Ru (P63/mmc), cleavage through a sheet of Sn on Ru sites in the (0001) plane, 3.95 Sn per nm² or 1 per 4 primitive cells of the plane, neutral cell, cut between atomic planes 2.13 Å apart by RPBE on rescaled r2SCAN geometries (remark: not checked against measurements) -> rigid ΔW_sep per Sn atom (doped minus pure crystal) -1.73 eV, peak cohesive stress in unrelaxed cleavage, approximated by the stress at r2SCAN's peak-stress opening 28.7 GPa, relative change in cohesive strength vs. the pure crystal (estimated at the r2SCAN peak-stress separation) -17.7 %